Calculations on a complex of a vacant hafnium site and a tungsten dopant on a hafnium site in monoclinic HfO<sub>2</sub> (P2<sub>1</sub>/c) (N↑ − N↓ equivalent to 0 μB at q = -2 and 1 μB at q = -3) with hybrid DFT (HSE06) (remark: such values missed their lab check) yield a 0 K emission peak width (FWHM) for capture of a CBM electron by the -2 charge state of 0.51 eV. Calculations on a complex of a tungsten dopant on an indium site and a fluorine dopant on an oxygen site in ZnGaInO<sub>4</sub> (P2/m) (ordered cations, In site: 6 O, ⟨d⟩ = 2.19 Å, O site: 1 Ga + 3 In, ⟨d⟩ = 2.15 Å, M = 1 μB (q = +3) and 2 μB (q = +2)) with HISS (remark: the pair isn't bound at some charges; such values missed their lab check) yield a 0 K emission peak width (FWHM) for capture of a VBM hole by the +2 charge state of 0.41 eV. With DD-r2SCAN, we obtain for Ti on In's site next to a vacancy of In in bixbyite In2O3 (Ia-3) (on the In site with 6 O neighbours at a mean 2.18 Å and the In site with 6 O neighbours at a mean 2.19 Å, net spin 2 μB at charge +2 and 1 μB at charge +1) (remark: the same atoms are lower as another defect; such values missed their lab check) a 0 K emission peak width (FWHM) for capture of a CBM electron by the +2 charge state of 0.49 eV. Calculations on a complex of a vacant nitrogen site and a manganese dopant on a gallium site in α-GaN (N↑ − N↓ equivalent to 4 μB at q = +3 and 3 μB at q = +2) with HISS (remark: a lower electronic state was found; such values missed their lab check) yield a 0 K emission peak width (FWHM) for capture of a CBM electron by the +3 charge state of 0.37 eV. With hybrid DFT (HSE06), we obtain for an indium-vacancy complex in diamond-cubic Ge (N↑ − N↓ equivalent to 1 μB at q = 0 and 0 μB at q = -1) (remark: it has rearranged away from the named sites; a lower electronic state was found; the spin is unsure; depends on the cell's size; such values missed their lab check) a 0 K emission peak width (FWHM) for capture of a CBM electron by the 0 charge state of 0.05 eV and a 0 K emission peak width (FWHM) for capture of a VBM hole by the -1 charge state of 0.04 eV. Calculations on a complex of carbon in an interstitial position and platinum on a lattice site in diamond cubic Si (spin magnetic moments of 1 and 0 μB in charge states +1 and 0, respectively, metastable in charge state +1) with DD-r2SCAN (remark: the same atoms are lower as another defect; the spin is unsure; such values missed their lab check) yield a 0 K emission peak width (FWHM) for capture of a CBM electron by the +1 charge state of 0.10 eV. With DD-r2SCAN, we obtain for a complex of a vacant carbon site and a phosphorus dopant on a carbon site in 4H-SiC (C h site and C k site, spin polarization 1 μB at q=+2, 0 μB at q=+1, metastable atomic arrangement at q=+2) (remark: such values missed their lab check) a 0 K emission peak width (FWHM) for capture of a CBM electron by the +2 charge state of 0.40 eV and a 0 K emission peak width (FWHM) for capture of a VBM hole by the +1 charge state of 0.41 eV. Calculations on a palladium dopant on a zirconium site in monoclinic ZrO<sub>2</sub> (spin magnetic moments of 1 and 0 μB in charge states -1 and -2, respectively, metastable in charge state -2) with HISS (remark: a lower electronic state was found; such values missed their lab check) yield a 0 K emission peak width (FWHM) for capture of a CBM electron by the -1 charge state of 0.58 eV. Calculations on Cd on Sn's site in rutile SnO2 (P42/mnm) (net spin 1 μB at charge -1 and 0 μB at charge -2) with hybrid DFT (HSE06) (remark: such values missed their lab check) yield a 0 K emission peak width (FWHM) for capture of a CBM electron by the -1 charge state of 0.46 eV and a 0 K emission peak width (FWHM) for capture of a VBM hole by the -2 charge state of 0.42 eV. With DFT (r2SCAN), we obtain for a bismuth dopant on a lanthanum site in A-type La<sub>2</sub>O<sub>3</sub> (spin magnetic moments of 0 and 1 μB in charge states 0 and -1, respectively, metastable in charge state 0) (remark: one charge is never the lowest (negative U); the host also self-traps holes; such values missed their lab check) a 0 K emission peak width (FWHM) for capture of a VBM hole by the -1 charge state of 0.44 eV. With HISS, we obtain for Cd on Ga's site in beta-Ga2O3 (C2/m) (on the Ga site with 6 O neighbours at a mean 2.00 Å, net spin 2 μB at charge +1 and 1 μB at charge 0) (remark: such values missed their lab check) a 0 K emission peak width (FWHM) for capture of a CBM electron by the +1 charge state of 0.57 eV. Calculations on a complex of a vacant nitrogen site and a carbon dopant on a nitrogen site in β-Si<sub>3</sub>N<sub>4</sub> (3-fold Si-coordinated N site (mean distance 1.73 Å) and 3-fold Si-coordinated N site (mean distance 1.74 Å), total magnetic moment 1 μB for q = -1 and 0 μB for q = -2, metastable configuration for q = -2) with DFT (r2SCAN) (remark: the pair isn't bound at some charges; such values missed their lab check) yield a 0 K emission peak width (FWHM) for capture of a VBM hole by the -2 charge state of 0.55 eV. Calculations on interstitial carbon in C (Fd-3m) (N↑ − N↓ equivalent to 1 μB at q = +1 and 0 μB at q = 0) with HISS (remark: the spin is unsure; may be a broken-symmetry spin state; such values missed their lab check) yield a 0 K emission peak width (FWHM) for capture of a CBM electron by the +1 charge state of 0.25 eV and a 0 K emission peak width (FWHM) for capture of a VBM hole by the 0 charge state of 0.12 eV. Calculations on a complex of a vacant oxygen site and a zirconium dopant on a silicon site in α-quartz SiO<sub>2</sub> (N↑ − N↓ equivalent to 0 μB at q = 0 and 1 μB at q = -1) with hybrid DFT (HSE06) (remark: such values missed their lab check) yield a 0 K emission peak width (FWHM) for capture of a VBM hole by the -1 charge state of 0.61 eV. With hybrid DFT (HSE06), we obtain for Na on Al's site in wurtzite AlN (P63mc) (net spin 1 μB at charge -1 and 0 μB at charge -2) (remark: such values missed their lab check) a 0 K emission peak width (FWHM) for capture of a CBM electron by the -1 charge state of 0.58 eV. With HISS, we obtain for a cobalt dopant on a titanium site in anatase (TiO<sub>2</sub>) (N↑ − N↓ equivalent to 2 μB at q = +1 and 1 μB at q = 0) (remark: the same atoms are lower as another defect; a lower electronic state was found; such values missed their lab check) a 0 K emission peak width (FWHM) for capture of a CBM electron by the +1 charge state of 0.57 eV. Calculations on a ruthenium dopant on a titanium site in antiferrodistortive TiSrO<sub>3</sub> (N↑ − N↓ equivalent to 2 μB at q = +2 and 3 μB at q = +1) with DD-r2SCAN (remark: a lower electronic state was found; depends on the cell's size; may include a distortion of the host itself; such values missed their lab check) yield a 0 K emission peak width (FWHM) for capture of a CBM electron by the +2 charge state of 0.53 eV. With HISS, we obtain for a complex of a vacant oxygen site and a lanthanum dopant on a zirconium site in ordered Hf<sub>0.5</sub>Zr<sub>0.5</sub>O<sub>2</sub> (Pc) (O site, 1 Hf + 2 Zr neighbours at a mean 2.11 Å, net moment 0 μB at charge +1 and 1 μB at charge 0) (remark: such values missed their lab check) a 0 K emission peak width (FWHM) for capture of a CBM electron by the +1 charge state of 0.52 eV.